Cs3Gd2I9 [P63/mmc, #194] was studied in r2SCAN+rVV10, where its formation energy equals -1.71 eV per atom.
Within DFT (r2SCAN), WN2 [Fd-3m] is found to have a formation energy of -0.30 eV per atom.
CaSn2Cl6 [P42/mnm, #136] was studied in r2SCAN+rVV10, where its formation energy equals -1.69 eV per atom.
Within DFT (r2SCAN), Mg2MoO5 [C2/m] is found to have a formation energy of -2.55 eV per atom.
Ba4GeP4 [P-43n, #218] was studied in DFT (r2SCAN), where its formation energy equals -1.14 eV per atom.
Ta3S4 [P63/m] was studied in DFT (r2SCAN), where its formation energy equals -1.15 eV per atom.
orthorhombic ruthenium sesquisilicide was studied in r2SCAN+rVV10, where its formation energy equals -0.63 eV per atom.
VCr2B4 [Immm, #71] (without spin polarization) was studied in DFT (r2SCAN), where its formation energy equals -0.56 eV per atom.
NiPt3Zn4 [I4/mmm, #139] was studied in DFT (r2SCAN), where its formation energy equals -0.52 eV per atom.
K2CuGaAs2 [Ibam, #72] was studied in r2SCAN+rVV10, where its formation energy equals -0.44 eV per atom.
Within DFT (r2SCAN), CrRh2Ir4 [P-31m, #162] is found to have a formation energy of -0.07 eV per atom.
Within hybrid DFT (HSE06), HfSi5N8 [C2/m, #12] is found to have a formation energy of -1.22 eV per atom.
CsTa2W7Si18C2N34 [Amm2, #38] was studied in DFT (r2SCAN), where its formation energy equals -1.05 eV per atom.
Within DFT (r2SCAN), ReRh [Pbcm, #57] is found to have a formation energy of -0.16 eV per atom.
LaGa26As27 [F-43m, #216] was studied in r2SCANh, where its formation energy equals -0.48 eV per atom.
Within HSE06+D3, NH4Cu3W2S8 [R3m, #160] is found to have a formation energy of -0.34 eV per atom.
Within r2SCAN+rVV10, Au3TaSe4 [P-43m, #215] is found to have a formation energy of -0.29 eV per atom.
Within DFT (r2SCAN), Ca2Y3Ni10Ir2 [Imm2] is found to have a formation energy of -0.33 eV per atom.
Within DFT (r2SCAN), Ba9Sc2Si6O24 [R-3, #148] is found to have a formation energy of -3.33 eV per atom.
KZr2N3 [I4/mmm, #139] was studied in r2SCANh, where its formation energy equals -1.56 eV per atom.
Lu15CoTi8O40 [P1, #1] (without spin polarization) was studied in r2SCANh, where its formation energy equals -3.54 eV per atom.
Within DFT (r2SCAN), gadolinium zirconate [Ama2, #40] is found to have a formation energy of -3.74 eV per atom.
V2WCr2As4 [C2/m, #12] was studied in DFT (PBEsol), where its formation energy equals -0.37 eV per atom.
BaGeP2 [P41212, #92] was studied in DFT (r2SCAN), where its formation energy equals -0.74 eV per atom.